Relaxed structures from a DFT study of these cases:
- a regular Si-Si bond with added N near the interface of SiO2 on Si(001) (model 3)
- a regular Si-Si bond near the interface of SiO2 on Si(001) (model 3)

They can include metastable forms and reference structures, such as a clean host or a free molecule. Learned potentials proposed many of the starting structures, and made any amorphous part.

A periodic cell (H6NO69Si133, charge -1), relaxed in r2SCAN:
209
Lattice="10.8886 0 0 0 10.8886 0 0.5359 0.1607 30.0152" pbc="T T T"
O 2.823 8.2 0.137
O 8.329 2.711 0.237
Si 4.414 4.116 0.625
Si 1.667 7.11 0.597
Si 3.945 9.321 0.614
Si 1.296 1.3 0.704
Si 9.156 9.106 0.744
Si 7.26 1.567 0.766
Si 9.438 3.783 0.833
Si 7.465 7.387 0.765
Si 2.831 5.42 1.839
Si 5.589 8.221 1.938
Si 2.846 0.048 1.952
Si 5.69 2.781 2.049
Si 8.335 5.53 1.968
Si 0.107 8.217 1.967
Si 8.314 10.854 2.093
Si 0.055 2.628 2.17
Si 4.24 1.398 3.322
Si 1.5 4.099 3.318
Si 4.234 6.774 3.257
Si 1.476 9.583 3.337
Si 6.996 4.174 3.397
Si 9.728 6.802 3.377
Si 6.854 9.577 3.406
Si 9.644 1.278 3.516
Si 2.869 8.17 4.632
Si 2.871 2.753 4.689
Si 0.178 5.447 4.737
Si 5.573 5.483 4.719
Si 8.295 8.181 4.692
Si 5.547 0.056 4.762
Si 8.309 2.752 4.759
Si 0.169 10.863 4.809
Si 1.52 1.393 6.093
Si 6.931 1.408 6.11
Si 4.224 4.111 6.074
Si 9.695 4.092 6.102
Si 1.535 6.834 6.064
Si 6.944 6.836 6.083
Si 4.19 9.534 6.063
Si 9.656 9.512 6.102
Si 2.88 5.48 7.444
Si 8.311 5.458 7.436
Si 0.146 8.163 7.439
Si 5.577 8.202 7.438
Si 2.855 10.902 7.444
Si 8.319 10.919 7.441
Si 0.157 2.737 7.469
Si 5.578 2.767 7.455
Si 4.219 1.392 8.787
Si 9.668 1.384 8.836
Si 1.522 4.11 8.806
Si 6.954 4.111 8.821
Si 4.233 6.839 8.828
Si 9.682 6.803 8.8
Si 1.486 9.545 8.805
Si 6.953 9.563 8.789
Si 5.604 0.063 10.123
Si 8.302 8.167 10.132
Si 2.886 2.757 10.166
Si 8.305 2.756 10.206
Si 11.041 5.449 10.165
Si 5.605 5.474 10.186
Si 2.853 8.206 10.181
Si 11.029 10.898 10.185
Si 1.53 1.391 11.511
Si 1.5 6.804 11.536
Si 9.634 9.517 11.504
Si 4.263 9.607 11.474
Si 6.899 1.408 11.559
Si 4.249 4.112 11.554
Si 9.689 4.118 11.56
Si 6.972 6.825 11.551
Si 5.583 8.23 12.83
Si 8.229 10.855 12.836
Si 2.961 0.091 12.855
Si 11.049 2.722 12.873
Si 2.903 5.476 12.91
Si 10.98 8.14 12.86
Si 5.584 2.795 12.993
Si 8.341 5.487 12.956
Si 1.573 9.515 13.999
Si 9.63 1.296 14.102
Si 1.543 4.086 14.239
Si 4.271 6.911 14.238
Si 6.885 9.527 14.275
Si 4.215 1.452 14.394
Si 6.985 4.157 14.371
Si 9.647 6.864 14.377
Si 11.131 10.819 15.316
Si 2.775 8.216 15.514
Si 8.379 2.638 15.558
Si 11.062 5.416 15.601
Si 5.73 5.729 15.671
Si 8.202 8.21 15.717
Si 5.569 10.903 15.676
Si 3.011 3.001 15.777
O 1.162 1.181 15.89
N 10.756 9.87 16.586
Si 10.08 3.662 16.803
Si 4.134 4.678 16.893
Si 1.693 6.644 16.904
Si 3.993 9.627 16.894
Si 7.241 1.117 16.961
Si 0.833 2.065 17.22
Si 9.278 9.605 17.203
O 2.337 2.699 17.312
Si 6.881 7.062 17.269
O 2.946 5.7 17.431
H 3.111 10.57 17.639
O 8.279 10.89 17.555
O 6.612 1.991 18.197
H 9.644 4.019 18.16
O 4.915 4.066 18.194
O 0.909 7.267 18.197
Si 5.351 8.482 18.383
O 0.376 1.232 18.531
O 9.48 8.763 18.621
Si 6.199 3.389 18.89
O 7.477 4.389 18.951
O 9.561 6.204 19.08
Si 10.472 7.56 19.075
Si 7.947 5.941 19.15
O 5.954 9.757 19.257
O 4.721 7.471 19.537
Si 10.916 1.142 20.095
O 9.318 1.056 20.44
O 5.753 3.082 20.401
O 11.012 7.979 20.557
O 7.634 6.304 20.725
Si 5.636 10.327 20.74
O 0.682 10.654 20.68
O 4.653 0.718 20.805
O 0.607 2.485 20.765
O 3.194 2.849 21.093
Si 4.515 7.61 21.138
Si 4.675 2.268 21.269
O 1.545 4.88 21.422
Si 10.931 9.352 21.41
O 7.033 10.797 21.384
O 2.987 7.2 21.479
Si 8.592 0.185 21.608
Si 1.72 3.26 21.622
O 4.891 9.135 21.563
O 9.368 9.661 21.729
O 5.45 6.62 22.007
Si 6.956 6.071 22.173
Si 2.287 6.007 22.313
O 6.96 4.509 22.632
O 5.201 2.457 22.797
O 0.821 9.135 22.811
O 8.727 0.979 23.011
O 1.459 2.8 23.15
O 3.442 5.192 23.11
O 1.318 6.633 23.443
O 7.657 6.923 23.368
Si 6.191 3.457 23.603
H 1.937 3.234 23.864
Si 0.65 8.011 23.954
O 9.99 7.71 24.209
Si 8.106 1.196 24.475
O 7.207 2.543 24.466
Si 3.916 5.103 24.638
O 5.326 4.33 24.663
Si 8.562 7.184 24.68
O 7.219 10.778 24.904
O 2.746 4.215 25.336
O 4.062 6.569 25.295
O 1.306 8.525 25.326
O 9.346 1.425 25.493
O 8.722 5.785 25.502
O 7.955 8.331 25.665
O 5.445 8.829 25.715
H 2.786 10.534 25.776
Si 6.901 9.54 25.908
O 0.769 2.686 26.179
Si 4.552 7.65 26.399
Si 2.125 9.391 26.415
Si 10.161 2.22 26.631
Si 2.049 3.558 26.632
O 9.352 3.589 26.979
Si 8.978 5.172 26.977
O 3.254 8.381 27.039
O 3.14 2.599 27.335
O 5.313 4.138 27.412
O 6.952 10.171 27.409
O 5.41 6.819 27.508
O 1.66 4.767 27.622
O 1.113 9.954 27.551
O 5.399 1.435 27.728
O 10.204 6.01 27.663
O 7.62 5.36 27.829
O 10.346 1.169 27.859
Si 4.592 2.806 28.009
Si 6.034 5.438 28.088
Si 6.175 0.217 28.48
Si 0.587 5.528 28.556
Si 11.034 10.762 28.566
O 9.933 9.735 29.178
O 1.373 6.739 29.284
H 7.718 7.311 29.345
O 5.115 10.177 29.282
O 7.23 0.916 29.478
O 4.44 3.102 29.595
O 10.905 4.459 29.613
H 2.35 2.407 29.728
O 5.768 5.36 29.692
O 0.967 0.353 29.869

A periodic cell (H6NO69Si133, charge +1), relaxed in r2SCAN:
209
Lattice="10.8886 0 0 0 10.8886 0 0.5359 0.1607 30.0152" pbc="T T T"
O 2.802 8.208 0.128
O 8.313 2.717 0.229
Si 4.399 4.106 0.631
Si 1.645 7.121 0.581
Si 3.926 9.329 0.592
Si 1.279 1.312 0.706
Si 7.442 7.391 0.738
Si 9.134 9.106 0.719
Si 7.249 1.575 0.766
Si 9.42 3.794 0.81
Si 2.805 5.42 1.815
Si 2.828 0.049 1.938
Si 8.306 5.532 1.94
Si 0.082 8.22 1.949
Si 5.567 8.221 1.909
Si 5.674 2.776 2.05
Si 8.3 10.851 2.075
Si 10.925 2.646 2.155
Si 4.209 6.772 3.225
Si 4.219 1.391 3.304
Si 1.479 4.107 3.296
Si 9.702 6.798 3.345
Si 1.45 9.584 3.315
Si 6.976 4.178 3.378
Si 6.829 9.574 3.375
Si 9.627 1.279 3.489
Si 2.84 8.161 4.598
Si 8.263 8.172 4.65
Si 5.519 0.043 4.733
Si 2.843 2.746 4.654
Si 8.283 2.744 4.728
Si 0.146 5.443 4.706
Si 5.54 5.479 4.689
Si 0.136 10.857 4.785
Si 4.191 4.1 6.035
Si 1.502 6.825 6.026
Si 6.914 6.831 6.042
Si 4.16 9.521 6.026
Si 1.493 1.387 6.054
Si 6.901 1.396 6.072
Si 9.667 4.081 6.066
Si 9.613 9.498 6.063
Si 5.54 2.749 7.408
Si 11.014 2.721 7.426
Si 8.277 5.447 7.385
Si 2.838 5.46 7.4
Si 10.994 8.149 7.39
Si 5.543 8.187 7.395
Si 2.821 10.887 7.397
Si 8.268 10.893 7.403
Si 4.179 1.373 8.739
Si 9.642 6.79 8.749
Si 1.445 9.527 8.746
Si 9.639 1.349 8.77
Si 1.481 4.092 8.767
Si 6.917 4.096 8.756
Si 4.196 6.818 8.767
Si 6.894 9.548 8.764
Si 2.845 2.728 10.117
Si 8.267 2.716 10.106
Si 5.56 5.449 10.117
Si 10.994 5.434 10.116
Si 8.26 8.147 10.081
Si 2.809 8.182 10.104
Si 5.523 10.925 10.103
Si 10.992 10.868 10.133
Si 4.154 9.572 11.449
Si 1.491 1.352 11.463
Si 6.864 1.399 11.471
Si 4.212 4.086 11.484
Si 9.63 4.068 11.463
Si 1.479 6.787 11.466
Si 6.917 6.804 11.476
Si 9.602 9.486 11.454
Si 8.178 10.841 12.749
Si 11.027 2.719 12.786
Si 8.255 5.399 12.832
Si 2.875 5.455 12.836
Si 10.949 8.091 12.808
Si 5.516 8.2 12.754
Si 5.557 2.772 12.906
Si 2.852 10.935 12.876
Si 9.556 1.357 14.005
Si 1.477 9.459 14.102
Si 1.518 4.065 14.156
Si 9.617 6.692 14.209
Si 4.24 6.869 14.172
Si 6.822 9.507 14.168
Si 4.242 1.394 14.293
Si 6.901 4.151 14.312
Si 10.591 10.501 15.142
Si 8.287 8.179 15.442
Si 8.289 2.645 15.504
Si 2.786 8.145 15.507
Si 2.921 2.835 15.614
Si 11.027 5.343 15.556
Si 5.669 5.716 15.664
Si 5.562 10.864 15.661
N 9.477 9.385 15.902
O 1.982 1.881 16.631
O 10.81 0.237 16.819
Si 10.002 3.603 16.766
Si 4.026 4.561 16.884
Si 1.653 6.585 16.852
Si 3.968 9.6 16.877
Si 7.162 1.19 16.968
Si 6.943 7.193 17.198
Si 0.516 1.8 17.291
O 2.808 5.549 17.401
Si 9.5 10.124 17.413
H 3.038 10.526 17.581
O 8.266 0.201 17.733
H 9.607 3.994 18.133
O 0.947 7.35 18.115
O 6.544 2.103 18.157
O 4.808 4.064 18.219
Si 5.365 8.535 18.373
O 9.867 9.122 18.597
O 0.513 1.498 18.852
Si 6.156 3.487 18.897
O 7.413 4.525 18.857
O 9.523 6.466 18.949
Si 7.93 6.065 19.118
Si 10.577 7.696 19.06
O 5.96 9.818 19.227
O 4.77 7.485 19.496
Si 10.952 1.218 20.374
O 5.767 3.176 20.411
O 9.339 1.044 20.521
O 11.104 8.029 20.547
O 7.707 6.337 20.712
Si 5.646 10.361 20.735
O 4.721 0.788 20.784
O 0.729 10.689 20.813
O 3.2 2.857 21.087
Si 4.538 7.625 21.11
O 0.558 2.504 21.166
Si 4.705 2.328 21.288
O 7.058 10.745 21.393
O 3.026 7.172 21.454
O 4.853 9.17 21.502
Si 10.978 9.355 21.49
O 1.583 4.875 21.579
Si 8.605 0.136 21.669
O 9.392 9.611 21.726
Si 1.81 3.272 21.825
O 5.516 6.672 21.957
Si 7.011 6.112 22.172
Si 2.376 6.024 22.397
O 7.001 4.551 22.622
O 5.243 2.515 22.803
O 0.843 9.114 22.883
O 8.766 0.91 23.062
O 3.565 5.228 23.153
O 1.763 2.777 23.349
O 7.704 6.972 23.354
O 1.456 6.673 23.544
Si 6.253 3.498 23.616
H 2.222 3.263 24.042
Si 0.696 8.001 24.049
O 10.046 7.628 24.24
O 7.282 2.568 24.436
Si 8.138 1.198 24.517
O 5.415 4.357 24.703
Si 4.002 5.128 24.7
Si 8.582 7.189 24.7
O 7.214 10.814 24.944
O 4.121 6.594 25.341
O 2.823 4.243 25.382
O 1.297 8.56 25.418
O 9.386 1.423 25.515
O 8.66 5.783 25.515
O 8.004 8.374 25.652
O 5.482 8.84 25.746
H 2.82 10.551 25.812
Si 6.93 9.557 25.936
O 0.786 2.731 26.19
Si 4.592 7.675 26.453
Si 2.163 9.423 26.479
Si 10.189 2.24 26.649
Si 2.074 3.581 26.658
O 9.348 3.591 26.979
Si 8.967 5.169 26.984
O 3.29 8.402 27.083
O 3.146 2.598 27.352
O 5.306 4.158 27.434
O 6.983 10.172 27.44
O 1.686 4.792 27.641
O 10.21 6.017 27.626
O 5.445 6.842 27.56
O 1.171 9.995 27.623
O 5.418 1.446 27.715
O 10.379 1.198 27.882
O 7.631 5.346 27.87
Si 4.602 2.808 28.015
Si 6.046 5.442 28.122
Si 6.173 0.224 28.48
Si 0.579 5.546 28.541
Si 11.035 10.779 28.594
O 9.918 9.739 29.158
O 1.341 6.768 29.274
H 7.694 7.318 29.319
O 5.093 10.19 29.265
O 7.212 0.917 29.494
O 4.442 3.085 29.605
O 10.884 4.476 29.594
H 2.327 2.385 29.695
O 5.772 5.353 29.725
O 0.905 0.353 29.942

A periodic cell (H6NO69Si133, net moment 1 μB), relaxed in r2SCAN:
209
Lattice="10.8886 0 0 0 10.8886 0 0.5359 0.1607 30.0152" pbc="T T T"
O 2.825 8.217 0.133
O 8.331 2.727 0.235
Si 4.426 4.118 0.628
Si 1.668 7.129 0.591
Si 3.948 9.337 0.603
Si 1.302 1.322 0.706
Si 9.16 9.118 0.731
Si 7.268 1.582 0.771
Si 9.438 3.802 0.825
Si 7.466 7.402 0.752
Si 2.832 5.428 1.821
Si 2.848 0.061 1.946
Si 5.59 8.232 1.923
Si 8.33 5.544 1.957
Si 0.108 8.23 1.96
Si 5.696 2.79 2.055
Si 8.321 10.863 2.084
Si 0.055 2.647 2.163
Si 4.232 6.783 3.238
Si 4.241 1.406 3.313
Si 1.502 4.114 3.303
Si 1.473 9.595 3.327
Si 6.997 4.188 3.392
Si 9.727 6.812 3.361
Si 6.854 9.587 3.39
Si 9.646 1.29 3.504
Si 2.864 8.175 4.612
Si 5.544 0.061 4.746
Si 2.868 2.761 4.67
Si 8.305 2.758 4.745
Si 0.174 5.455 4.718
Si 5.565 5.492 4.704
Si 8.291 8.189 4.67
Si 0.16 10.869 4.798
Si 1.528 6.84 6.043
Si 4.186 9.537 6.04
Si 1.516 1.399 6.067
Si 6.923 1.413 6.091
Si 4.216 4.117 6.055
Si 9.693 4.097 6.079
Si 6.941 6.846 6.058
Si 9.642 9.517 6.088
Si 0.151 2.735 7.439
Si 5.567 2.769 7.432
Si 2.866 5.48 7.422
Si 8.306 5.464 7.402
Si 0.137 8.165 7.416
Si 5.571 8.206 7.41
Si 2.848 10.906 7.413
Si 8.294 10.915 7.426
Si 4.202 1.393 8.76
Si 9.66 1.378 8.795
Si 1.508 4.104 8.78
Si 6.948 4.119 8.782
Si 4.229 6.841 8.789
Si 9.671 6.804 8.771
Si 1.481 9.547 8.772
Si 6.919 9.566 8.784
Si 5.554 0.062 10.123
Si 2.87 2.751 10.141
Si 8.297 2.752 10.147
Si 11.025 5.441 10.131
Si 5.592 5.473 10.144
Si 2.856 8.21 10.137
Si 8.284 8.162 10.101
Si 11.016 10.892 10.146
Si 1.504 1.382 11.48
Si 6.888 1.425 11.498
Si 4.246 4.106 11.51
Si 9.664 4.106 11.515
Si 1.521 6.79 11.466
Si 6.947 6.824 11.515
Si 9.627 9.505 11.461
Si 4.205 9.607 11.492
Si 11.043 2.731 12.832
Si 10.986 8.094 12.777
Si 5.577 8.237 12.809
Si 8.213 10.869 12.761
Si 2.86 0.075 12.889
Si 5.582 2.797 12.945
Si 8.288 5.444 12.9
Si 2.916 5.48 12.862
Si 9.58 1.34 14.042
Si 1.457 9.475 14.057
Si 1.548 4.093 14.18
Si 4.274 6.909 14.209
Si 6.905 9.547 14.224
Si 4.221 1.438 14.322
Si 9.664 6.78 14.25
Si 6.941 4.163 14.371
Si 10.724 10.598 15.257
Si 2.769 8.195 15.493
Si 8.322 2.617 15.553
Si 11.045 5.373 15.556
Si 8.454 8.332 15.553
Si 5.547 10.887 15.636
Si 3.046 3.007 15.67
Si 5.78 5.822 15.695
N 9.645 9.516 16.11
O 0.628 0.501 16.449
Si 10.077 3.591 16.745
Si 4.115 4.735 16.891
Si 1.641 6.643 16.853
Si 4.005 9.592 16.876
Si 7.114 1.155 16.982
O 2.284 2.372 17.005
Si 0.748 1.909 17.247
Si 7.083 7.234 17.235
O 2.859 5.679 17.407
H 3.126 10.526 17.634
Si 9.424 10.069 17.74
O 8.03 10.925 17.768
O 6.447 2.096 18.13
H 9.666 3.964 18.111
O 0.849 7.366 18.097
O 4.803 4.151 18.246
Si 5.418 8.516 18.373
O 9.4 8.712 18.667
O 0.498 1.553 18.792
Si 6.11 3.471 18.897
O 7.404 4.456 18.89
Si 7.97 5.97 19.138
O 9.603 6.163 19.074
Si 10.47 7.537 19.089
O 5.912 9.818 19.259
O 4.814 7.456 19.494
Si 10.922 1.194 20.276
O 5.712 3.135 20.41
O 9.305 1.027 20.479
O 11.054 7.978 20.537
O 7.683 6.322 20.713
O 0.683 10.643 20.692
Si 5.617 10.334 20.767
O 4.676 0.747 20.855
O 3.162 2.824 21.133
Si 4.543 7.584 21.097
O 0.525 2.429 21.164
Si 4.668 2.299 21.31
O 3.023 7.119 21.407
Si 10.95 9.335 21.427
O 7.033 10.733 21.418
O 4.843 9.123 21.529
Si 8.588 0.138 21.648
O 1.538 4.84 21.564
O 9.378 9.615 21.726
Si 1.748 3.232 21.822
O 5.499 6.635 21.981
Si 7.004 6.092 22.169
Si 2.346 5.995 22.357
O 7.008 4.53 22.622
O 5.225 2.508 22.819
O 0.845 9.126 22.817
O 8.753 0.931 23.038
O 3.525 5.205 23.141
O 1.671 2.791 23.366
O 7.704 6.953 23.353
O 1.433 6.676 23.494
Si 6.243 3.491 23.614
H 2.162 3.28 24.034
Si 0.699 8.023 23.989
O 10.046 7.673 24.218
Si 8.144 1.206 24.499
O 7.266 2.564 24.45
O 5.408 4.372 24.689
Si 3.991 5.134 24.677
Si 8.596 7.194 24.682
O 7.24 10.811 24.944
O 4.12 6.607 25.308
O 2.824 4.256 25.392
O 1.324 8.583 25.351
O 9.399 1.444 25.492
O 8.712 5.792 25.501
O 8.002 8.36 25.651
O 5.486 8.852 25.745
H 2.834 10.568 25.806
Si 6.942 9.557 25.932
O 0.8 2.735 26.208
Si 4.589 7.678 26.429
Si 2.164 9.429 26.443
Si 10.195 2.246 26.641
Si 2.09 3.587 26.667
O 9.358 3.599 26.979
Si 8.991 5.182 26.976
O 3.283 8.403 27.057
O 3.168 2.603 27.354
O 5.336 4.153 27.426
O 6.999 10.171 27.439
O 5.435 6.838 27.538
O 10.232 6.019 27.633
O 1.154 9.987 27.58
O 5.436 1.444 27.716
O 1.707 4.792 27.661
O 7.645 5.377 27.845
O 10.372 1.194 27.868
Si 4.626 2.81 28.014
Si 6.059 5.45 28.106
Si 6.196 0.225 28.483
Si 0.599 5.551 28.554
Si 11.05 10.783 28.576
O 9.943 9.75 29.169
O 1.36 6.775 29.284
H 7.72 7.327 29.333
O 5.118 10.194 29.273
O 7.235 0.924 29.494
O 4.473 3.093 29.603
O 10.9 4.486 29.607
H 2.359 2.421 29.723
O 5.791 5.363 29.709
O 0.958 0.37 29.896

A periodic cell (H6NO69Si133, charge -1), relaxed in r2SCAN:
209
Lattice="10.8886 0 0 0 10.8886 0 0.5359 0.1607 30.0152" pbc="T T T"
O 2.785 8.167 0.134
O 8.307 2.677 0.226
Si 4.364 4.081 0.645
Si 1.631 7.077 0.592
Si 3.901 9.293 0.609
Si 1.251 1.271 0.721
Si 7.42 7.349 0.726
Si 9.106 9.07 0.7
Si 7.226 1.551 0.768
Si 9.421 3.75 0.809
Si 2.78 5.384 1.834
Si 8.294 5.489 1.924
Si 0.051 8.176 1.937
Si 5.548 8.178 1.907
Si 2.797 10.892 1.949
Si 5.646 2.739 2.048
Si 8.27 10.808 2.063
Si 10.911 2.609 2.17
Si 4.192 6.731 3.227
Si 4.198 1.345 3.307
Si 1.461 4.064 3.315
Si 9.679 6.751 3.342
Si 1.421 9.528 3.312
Si 6.963 4.132 3.366
Si 6.81 9.526 3.376
Si 9.605 1.226 3.48
Si 2.814 8.109 4.596
Si 2.822 2.694 4.665
Si 8.259 2.689 4.718
Si 0.119 5.396 4.714
Si 5.523 5.425 4.674
Si 8.236 8.115 4.654
Si 5.496 10.88 4.736
Si 0.108 10.8 4.775
Si 1.465 1.322 6.049
Si 4.181 4.051 6.03
Si 1.483 6.775 6.03
Si 6.881 6.763 6.041
Si 4.134 9.462 6.024
Si 6.884 1.342 6.071
Si 9.64 4.02 6.062
Si 9.592 9.442 6.057
Si 10.983 2.649 7.419
Si 5.524 2.698 7.406
Si 2.826 5.404 7.395
Si 8.239 5.371 7.382
Si 5.505 8.114 7.392
Si 10.968 8.096 7.389
Si 2.789 10.822 7.394
Si 8.249 10.83 7.399
Si 4.16 1.311 8.713
Si 1.468 4.02 8.734
Si 9.605 6.724 8.722
Si 6.875 9.466 8.738
Si 9.616 1.277 8.781
Si 6.901 4.019 8.784
Si 4.162 6.757 8.791
Si 1.414 9.47 8.757
Si 8.239 2.615 10.143
Si 2.82 2.654 10.09
Si 5.547 5.391 10.135
Si 10.958 5.351 10.051
Si 2.751 8.114 10.13
Si 8.238 8.076 10.071
Si 5.503 10.844 10.051
Si 10.967 10.805 10.161
Si 9.651 3.988 11.436
Si 1.362 6.702 11.445
Si 4.128 9.541 11.415
Si 6.84 1.232 11.481
Si 1.482 1.305 11.474
Si 4.187 3.996 11.459
Si 6.916 6.744 11.497
Si 9.569 9.402 11.464
Si 2.781 5.362 12.743
Si 5.497 8.197 12.719
Si 11.013 2.655 12.812
Si 8.309 5.318 12.812
Si 10.855 7.992 12.843
Si 8.162 10.702 12.818
Si 5.517 2.622 12.851
Si 2.835 10.871 12.876
Si 9.582 1.224 13.998
Si 4.144 6.796 13.977
Si 1.405 9.396 14.019
Si 1.507 4.033 14.189
Si 6.931 3.963 14.154
Si 4.208 1.341 14.341
Si 9.515 6.651 14.343
Si 6.812 9.365 14.284
Si 5.803 5.726 15.227
Si 10.723 10.527 15.282
Si 2.786 8.115 15.38
Si 8.359 2.565 15.458
Si 7.517 7.385 15.457
Si 11.051 5.349 15.613
Si 3.081 2.992 15.673
Si 5.601 10.862 15.702
N 9.663 9.462 15.975
O 0.791 0.562 16.252
Si 10.079 3.538 16.733
Si 4.3 4.761 16.76
Si 1.76 6.614 16.847
Si 3.982 9.531 16.788
Si 7.28 1.174 17.019
O 2.304 2.456 17.05
Si 0.784 1.864 17.192
O 3.042 5.677 17.305
Si 8.983 9.537 17.478
H 3.022 10.417 17.505
Si 7.409 7.837 17.743
O 8.292 0.135 17.788
H 9.608 3.904 18.088
O 5.074 4.254 18.099
O 6.765 2.237 18.162
O 1.155 7.323 18.196
Si 5.358 8.661 18.43
O 0.465 1.298 18.669
O 10.079 9.139 18.666
Si 6.348 3.631 18.863
O 7.564 4.721 18.944
O 9.782 6.453 19.142
Si 10.788 7.748 19.123
O 5.664 10.077 19.232
Si 8.161 6.217 19.289
O 4.78 7.617 19.576
Si 11.004 1.276 20.223
O 5.856 3.279 20.359
O 9.406 1.176 20.538
O 0.423 8.129 20.623
O 0.671 2.664 20.815
Si 5.616 10.506 20.781
O 7.915 6.423 20.898
O 0.802 10.837 20.882
O 4.71 0.93 20.962
O 3.286 3.095 21.01
Si 4.612 7.74 21.181
Si 4.76 2.513 21.26
O 7.112 10.83 21.273
O 1.606 5.041 21.491
Si 11.057 9.475 21.497
Si 8.648 0.223 21.611
Si 1.823 3.421 21.631
O 3.099 7.326 21.567
O 4.962 9.269 21.617
O 9.455 9.707 21.689
O 5.586 6.727 21.977
Si 7.085 6.209 22.261
Si 2.382 6.138 22.386
O 7.097 4.653 22.738
O 5.242 2.723 22.793
O 8.703 0.955 23.049
O 0.833 9.249 22.954
O 1.651 2.874 23.14
O 3.536 5.296 23.162
O 1.424 6.75 23.526
O 7.679 7.095 23.482
Si 6.273 3.606 23.663
H 2.145 3.282 23.858
Si 0.706 8.088 24.062
O 10.064 7.713 24.325
Si 8.083 1.215 24.503
O 7.229 2.592 24.484
O 5.417 4.466 24.742
Si 3.962 5.156 24.701
Si 8.608 7.263 24.786
O 7.169 10.82 24.939
O 2.809 4.194 25.333
O 4.009 6.601 25.405
O 1.355 8.591 25.438
O 9.328 1.413 25.519
O 8.684 5.831 25.561
O 5.492 8.798 25.729
O 8.04 8.428 25.767
Si 6.909 9.572 25.948
H 2.833 10.61 25.869
O 0.756 2.686 26.128
Si 4.573 7.677 26.472
Si 2.184 9.463 26.511
Si 10.162 2.224 26.629
Si 2.029 3.56 26.599
O 9.359 3.596 26.972
Si 8.945 5.167 27.012
O 3.322 8.464 27.132
O 3.077 2.595 27.354
O 5.237 4.147 27.442
O 6.917 10.194 27.445
O 1.602 4.786 27.55
O 5.428 6.828 27.568
O 1.17 10.009 27.649
O 5.338 1.438 27.73
O 10.146 6.016 27.721
O 10.361 1.19 27.869
O 7.582 5.286 27.863
Si 4.528 2.802 28.025
Si 6.002 5.417 28.127
Si 6.113 0.229 28.495
Si 0.559 5.505 28.548
Si 11.001 10.772 28.601
O 9.885 9.715 29.136
O 1.36 6.705 29.27
H 7.665 7.278 29.308
O 5.056 10.181 29.287
O 7.17 0.929 29.482
O 4.375 3.079 29.613
O 10.915 4.402 29.594
H 2.299 2.315 29.686
O 5.736 5.325 29.729
O 0.832 0.337 29.97
